{"formula": "third transition state (TS3) on the pathway in which OH⁻ attacks SiH(GeH3)2-GeH3 (a cluster representing SiGe) in water and cleaves its Si–Ge bond", "case": "3 further explicit waters, etchant at 1 mol/L, associative path; at this point: H transfer", "xc": "ωB97M-V/SMD//B3LYP-D4", "central Si atomic charge (IAO) [e]": 0.76, "IAO atomic charge on the departing Ge atom [e]": -0.11}
{"formula": "third transition state in the aqueous cleavage of the Si-Si bond of SiH(OH)-SiH2 in the ring SiH(OH)(SiH2)4 (a cluster model of amorphous silicon) by HF", "case": "3 further explicit waters, etchant at 1 mol/L, associative path; at this point: H transfer", "xc": "ωB97M-V/SMD//B3LYP-D4", "central Si atomic charge (IAO) [e]": 1.27, "IAO atomic charge on the departing Si atom [e]": -0.18}
{"formula": "third intermediate in the aqueous cleavage of the Si-Si bond of Si(OH)3-SiH3 (a cluster model of silicon) by water (helped by ethylenediamine)", "case": "3 further explicit waters, etchant at 1 mol/L, associative path; at this point: with the bond broken and a new group on the center", "xc": "ωB97M-V/SMD//B3LYP-D4", "central Si atomic charge (IAO) [e]": 1.88, "IAO atomic charge on the departing Si atom [e]": -0.28}
{"formula": "second intermediate in the aqueous cleavage of the Si-H bond of SiH(GeH3)F-H (a cluster model of SiGe) by OH⁻", "case": "3 further explicit waters, etchant at 1 mol/L, associative path; at this point: with the bond broken and a new group on the center", "xc": "ωB97M-V/SMD//B3LYP-D4", "central Si atomic charge (IAO) [e]": 1.31, "IAO atomic charge on the departing H atom [e]": -0.45, "Wiberg bond order (WBO) of the new silicon–oxygen bond": 0.85}
{"formula": "intermediate in the aqueous cleavage of the Si-Si bond of Si(GeH3)(SiH3)(OH)-SiH3 (a cluster model of SiGe) by water", "case": "3 further explicit waters, in pure water, direct path with no adduct; at this point: with the bond broken and a new group on the center", "xc": "ωB97M-V/SMD//B3LYP-D4", "central Si atomic charge (IAO) [e]": 1.09, "IAO atomic charge on the departing Si atom [e]": -0.21}
{"formula": "third transition state in the aqueous cleavage of the Si-H bond of SiH3-H by OH⁻", "case": "3 further explicit waters, etchant at 1 mol/L, associative path; at this point: H transfer", "xc": "ωB97M-V/SMD//B3LYP-D4", "central Si atomic charge (IAO) [e]": 1.01, "IAO atomic charge on the departing H atom [e]": -0.43}
{"formula": "third transition state in the aqueous cleavage of the Si-Si bond of Si(SiH3)2(OH)-SiH3 (a cluster model of silicon) by HF2⁻", "case": "1 further explicit water, etchant at 1 mol/L, associative path; at this point: H transfer", "xc": "ωB97M-V/SMD//B3LYP-D4", "central Si atomic charge (IAO) [e]": 1.10, "IAO atomic charge on the departing Si atom [e]": -0.13}